First-principles data

Ba2Ca3O9(201) surface (C2); DFT (r2SCAN); ionization potential: 4.40 eV
CdZn3Ga4Sb4Te4 (Cm); r2SCAN+rVV10; E_f: -0.34 eV/atom
HfCs2S4 (Pbca); r2SCAN+rVV10; bulk modulus K: 24 GPa
NiRh3 (Pm-3m); DFT (r2SCAN); energy above the convex hull of competing phases: 20 meV per atom; electronic density of states at the Fermi level N(E_F): 0.94 per eV per atom